{"compound": "Cd2SnZnO4", "space_group": "Pmm2", "system": "-1% uniaxial strain along [001]", "method": "PBE+D3(BJ)", "lattice constant a [Å]": 3.573, "lattice constant b [Å]": 7.458, "lattice constant c [Å]": 4.664, "density [g/cm³]": 6.318, "mean distance to the nearest neighbour [Å]": 2.068, "shortest distance from Cd to its first shell of neighbours [Å]": 2.157}
{"compound": "GeScSbTe4", "space_group": "R3m, no. 160", "method": "DFT-r2SCAN", "remark": "doubtful: it includes the strain energy of another functional's geometry", "formation energy [eV/atom]": -0.3}
{"compound": "monoclinic Ga2O3", "system": "+1.5% uniaxial strain along [100]", "method": "DFT-PBEsol", "lattice constant a [Å]": 12.47, "lattice constant b [Å]": 3.037, "lattice constant c [Å]": 5.785, "density [g/cm³]": 5.851, "mean distance to the nearest neighbour [Å]": 1.869, "shortest distance from Ga to its first shell of neighbours [Å]": 1.840, "experiment": "Ga2O3 (C2/m): a = 4.982, c = 13.433 Å (298 K, on the paper's own axes); unstrained Ga2O3 (β, C2/m): density 5.9 g/cm³"}
{"compound": "W4VN5", "space_group": "P-6m2, no. 187", "system": "-0.75% biaxial strain in the (0001) plane", "method": "DFT-PBE", "density of states within about 0.2 eV of the Fermi level [states/eV per atom]": 0.458, "energy relative to the unstrained cell [meV/atom]": 2.385, "mean in-plane stress, positive in tension [GPa]": -5.050}